Computed values

MS-B86bl predicts that Zn2ZrGe2 (Cmcm) has an electronic DOS in a window of about ±0.2 eV centered on the Fermi energy of 0.279 states/eV per atom.

PET-OMAD-S (machine-learned potential) predicts that the (110) surface plane of tetragonal V$_4$Pt$_5$Au intermetallic (P4/mmm) (thickness t = 7.6 Å) has an E$_{surf}$ of 2.6 J/m^2.

DFT-PBEsol gives neutral Al on the Mg site (AlMg) (10-fold site) in tetragonal BaMg$_8$Al$_4$ intermetallic (I4/mmm) (calculated in a cell of 52 atoms) an electronic DOS in a window of about ±0.4 eV centered on the Fermi energy of 0.405 states/eV per atom.

r2SCAN+D3(BJ) predicts that a neutral Cl vacancy (VCl) (2-fold site) in orthorhombic osmium chloride OsCl$_4$ (Cmmm) (calculated in a cell of 30 atoms) has a net spin magnetic moment per cell of 1 Bohr magnetons and a maximum atom-resolved spin moment of 1.756 Bohr magnetons.